First-principles data

r²SCAN run on SrCaB5O9Cl·H2O [P1, triclinic] finished: highest lattice vibrational frequency = 3505 cm^-1, ω_LO,max at Γ = 3504 cm^-1, phonon band centre = 695 cm^-1, θ_D (from mean phonon frequency) = 1332 K, largest phonon DOS gap = 1779 cm^-1, zero-point vibrational energy = 129.2 meV atom⁻¹
r²SCAN run on LiZnPO4·H2O [Pna2_1, orthorhombic] finished: highest polar LO phonon frequency = 3662 cm^-1
r²SCAN run on Y2Ag2SeS3 [Cm, monoclinic] finished: highest polar LO phonon frequency = 319 cm^-1
r2SCAN+rVV10 and r2SCAN run on BaAg2SnSe2S2 [C2, monoclinic] finished: largest longitudinal component of the piezoelectric stress tensor in any direction = 0.18 C m⁻², largest longitudinal piezoelectric charge coefficient = 5.5 pC/N, highest piezoelectric d constant for shear deformation = 10.4 pC/N, absolute value of the hydrostatic piezoelectric charge coefficient = 1.0 pC/N, largest longitudinal piezoelectric voltage constant = 51.0 mV m/N, largest squared electromechanical coupling coefficient for thickness vibration = 0.5 %
r2SCAN+U and HSE06 run on Mn5O8 [C2/m] finished: static dielectric constant ε_0 = 13.9
HSE06 run on NaSm3SiS7 [P6_3, hexagonal] finished: high-frequency dielectric constant = 6.04, index of refraction (n) = 2.46, refractive index anisotropy (Δn) = 0.023, below-gap reflectance = 0.178, electronic polarisability = 38.3 Å³ per formula unit
r²SCAN run on half-Heusler TaRuSb (remark: signs depend on the cell's orientation) finished: optical-phonon contribution to the Pockels tensor element r41 = -1.03 pm/V
r²SCAN run on BaSiTeO6 [P-31c], at 600 K finished: percentage ratio of third-order to harmonic forces under classical thermal sampling = 16, four-phonon share of heat-carrying phonon scattering in per cent = 8, percentage contribution of tunneling to thermal conductivity = 9